Simulation summary

Task: estimate the PET-MAD-S 1.6 (machine-learned potential) result for Mo$_{2}$Al (P$\bar{3}$m1) (remark: without LO-TO splitting).
Answer: highest Γ-point phonon frequency 333 cm^-1

Q: What does MACE-MPA-0 (machine-learned potential) give for BaPdP (I4$_{1}$md) (remark: without LO-TO splitting)?
A: The highest Γ-point phonon frequency is 223 cm^-1.

Q: What does AM05 give for Sr$_{3}$Mg$_{2}$ (P4/mmm) (remark: without LO-TO splitting)?
A: The highest Γ-point phonon frequency is 174 cm^-1.

Task: estimate the PBEsol result for In2Sn5 (Immm) (remark: without LO-TO splitting).
Answer: highest Γ-point phonon frequency 111 cm^-1

Task: estimate the MACE-MPA-0 (machine-learned potential) result for K$_{2}$Pd$_{3}$Te$_{4}$ (Fmmm) (remark: without LO-TO splitting).
Answer: highest Γ-point phonon frequency 181 cm^-1

Task: estimate the r2SCAN result for CoPd$_{4}$Ni$_{3}$ (P3m1) (remark: without LO-TO splitting).
Answer: highest Γ-point phonon frequency 271 cm^-1

Task: estimate the rVV10 result for HfPt2S3Se3 (Cm) (remark: without LO-TO splitting).
Answer: highest Γ-point phonon frequency 320 cm^-1

Q: What does PBEsol give for CoNi$_{2}$Cu$_{2}$Al$_{5}$ (P4mm) (remark: without LO-TO splitting)?
A: The highest Γ-point phonon frequency is 394 cm^-1.

Q: What does PBEsol give for Y3ScAg2 (P4/mmm) (remark: without LO-TO splitting)?
A: The highest Γ-point phonon frequency is 176 cm^-1.

Q: What does SevenNet-0 (machine-learned potential) give for HfZrN$_{2}$ (C2/m) (remark: without LO-TO splitting)?
A: The highest Γ-point phonon frequency is 625 cm^-1.

Q: What does SevenNet-l3i5 (machine-learned potential) give for La$_{4}$CoBi$_{2}$ (I4/mmm) (remark: without LO-TO splitting)?
A: The highest Γ-point phonon frequency is 140 cm^-1.

Task: estimate the MACE-MPA-0 (machine-learned potential) result for TiCo$_{2}$Al$_{3}$ (P4/mmm) (remark: without LO-TO splitting).
Answer: highest Γ-point phonon frequency 364 cm^-1

Q: What does PET-OMAD-S+D3(BJ) (machine-learned potential) give for HfPt$_{2}$S$_{6}$ (R$\bar{3}$) (remark: doubtful: it relaxed to a cell whose proportions differ from the given one's by over 8%; without LO-TO splitting)?
A: The highest Γ-point phonon frequency is 346 cm^-1.

Task: estimate the PBEsol result for Ti$_{3}$Ir$_{2}$CuGaAl$_{2}$ (Amm2) (remark: without LO-TO splitting).
Answer: highest Γ-point phonon frequency 359 cm^-1

Task: estimate the PET-OMat-S (machine-learned potential) result for K$_{2}$RuBr$_{6}$ (C2/m) (remark: without LO-TO splitting).
Answer: highest Γ-point phonon frequency 225 cm^-1

Q: What does PET-OMAD-S (machine-learned potential) give for InBiS2 (P21/m) (remark: without LO-TO splitting)?
A: The highest Γ-point phonon frequency is 321 cm^-1.

Q: What does SevenNet-l3i5 (machine-learned potential) give for SrCuMnSe$_{3}$ (P2$_{1}$/m) (remark: without LO-TO splitting)?
A: The highest Γ-point phonon frequency is 213 cm^-1.

Q: What does PBEsol give for Nb2CuSi2 (Immm) (remark: without LO-TO splitting)?
A: The highest Γ-point phonon frequency is 463 cm^-1.

Q: What does PBEsol give for MgVO3 (Cmcm) (remark: without LO-TO splitting)?
A: The highest Γ-point phonon frequency is 980 cm^-1.

Q: What does PBEsol give for Fe$_{6}$Pt$_{5}$Ni (Immm) (remark: without LO-TO splitting)?
A: The highest Γ-point phonon frequency is 259 cm^-1.

Q: What does PET-OMat-S (machine-learned potential) give for TiTaNbRh (P4mm) (remark: without LO-TO splitting)?
A: The highest Γ-point phonon frequency is 269 cm^-1.

Q: What does PBEsol give for K2SbBr5 (C2) (remark: without LO-TO splitting)?
A: The highest Γ-point phonon frequency is 168 cm^-1.

Task: estimate the PBEsol result for CaPtZn$_{2}$ (R3m) (remark: without LO-TO splitting).
Answer: highest Γ-point phonon frequency 237 cm^-1

Task: estimate the PET-MAD-S 1.6 (machine-learned potential) result for HfAuZn$_{4}$ (P6/mmm) (remark: without LO-TO splitting).
Answer: highest Γ-point phonon frequency 228 cm^-1